Computed values

Compound	System	Method	Remark	Result
amorphous SiO2 with 4.1 OH per nm²	(diethylamino)trimethylsilane adsorbed, 1.45 nm² cell	transition-state theory on ωB97M-V//r2SCAN+rVV10	not checked against measurements; one patch of a glass that a learned potential made; the slab has a lower form	Arrhenius Ea for molecular desorption at 250 °C 0.93 eV; log10[k_des,mol (s⁻¹)] at 150 °C 7.7; log10[k_des,mol (s⁻¹)] at 250 °C 9.9; log10[k_des,mol (s⁻¹)] at 350 °C 11.3; log10[k_des,mol (s⁻¹)] at 450 °C 12.3
bare Ru(0001)	trimethoxy(propyl)silane adsorbed, 1.01 nm² cell	transition-state theory on r2SCAN+rVV10	-	Arrhenius Ea for molecular desorption at 250 °C 1.80 eV; log10 of the prefactor of molecular desorption in s⁻¹ at 250 °C 20.2; log10[k_des,mol (s⁻¹)] at 150 °C -1.2; log10[k_des,mol (s⁻¹)] at 250 °C 2.9; log10[k_des,mol (s⁻¹)] at 350 °C 5.6; log10[k_des,mol (s⁻¹)] at 450 °C 7.6
(0001) surface of β-Si₃N₄ with 6.0 OH and 6.0 NH groups per square nanometre	acetylacetone (enol) adsorbed, 1.50 nm² of surface per supercell	transition-state theory on rev-vdW-DF2//r2SCAN+rVV10	not checked against measurements; the slab has a lower form	Arrhenius Ea for molecular desorption at 250 °C 0.58 eV; log10[k_des,mol (s⁻¹)] at 150 °C 10.2; log10[k_des,mol (s⁻¹)] at 250 °C 11.6; log10[k_des,mol (s⁻¹)] at 350 °C 12.4; log10[k_des,mol (s⁻¹)] at 450 °C 13.0
bare C54 TiSi₂(001) surface	HfCl4 adsorbed on a full inhibitor layer of pyridine (bound by pyridine → C5H4N* + H*; 3.8 per nm²), 1.57 nm² of surface per supercell	transition-state theory on optB88-vdW//r2SCAN+rVV10	not checked against measurements; the slab has a lower form; with estimated vibrations	Arrhenius Ea for molecular desorption at 250 °C 0.62 eV; log10[k_des,mol (s⁻¹)] at 150 °C 10.2; log10[k_des,mol (s⁻¹)] at 250 °C 11.6; log10[k_des,mol (s⁻¹)] at 350 °C 12.6
a-HfO₂ slab with 6.7 surface OH per nm²	acetylacetone (enol) adsorbed, 1.19 nm² of surface per supercell	transition-state theory on r2SCAN+rVV10	not checked against measurements; one patch of a glass that a learned potential made	Arrhenius Ea for molecular desorption at 250 °C 1.28 eV; log10 of the prefactor of molecular desorption in s⁻¹ at 250 °C 18.0; log10[k_des,mol (s⁻¹)] at 150 °C 2.7; log10[k_des,mol (s⁻¹)] at 250 °C 5.7; log10[k_des,mol (s⁻¹)] at 350 °C 7.6; log10[k_des,mol (s⁻¹)] at 450 °C 9.0
clean molybdenum (110) surface	MoCl5 adsorbed on a full inhibitor layer of aniline (bound by aniline → C6H6N* + ½ H2; 2.6 per nm²), less one molecule per cell,, 1.54 nm² of surface per supercell	transition-state theory on optB88-vdW//r2SCAN+rVV10	not checked against measurements; with estimated vibrations	Arrhenius Ea for molecular desorption at 400 °C 5.71 eV; log10[k_des,mol (s⁻¹)] at 250 °C -37.0; log10[k_des,mol (s⁻¹)] at 400 °C -24.7; log10[k_des,mol (s⁻¹)] at 550 °C -16.9
a-Si₂N₂O with mixed termination (1.7 NH₂ + 3.4 OH + 3.4 NH per nm²)	SiH4 adsorbed, 1.18 nm² of surface per supercell	transition-state theory on rev-vdW-DF2//r2SCAN+rVV10	not checked against measurements; one patch of a glass that a learned potential made; the slab has a lower form	Arrhenius Ea for molecular desorption at 250 °C 0.13 eV; log10[k_des,mol (s⁻¹)] at 150 °C 12.7; log10[k_des,mol (s⁻¹)] at 250 °C 13.0
(2×1)-reconstructed Si(100) with each dimer capped by one OH and one H (OH groups all on the same side of the row)	HfCl4 adsorbed, 1.18 nm² of surface per supercell	transition-state theory on ωB97M-V//r2SCAN+rVV10	not checked against measurements	Arrhenius Ea for molecular desorption at 250 °C 1.33 eV; log10[k_des,mol (s⁻¹)] at 150 °C 1.7; log10[k_des,mol (s⁻¹)] at 250 °C 4.8; log10[k_des,mol (s⁻¹)] at 350 °C 6.8; log10[k_des,mol (s⁻¹)] at 450 °C 8.3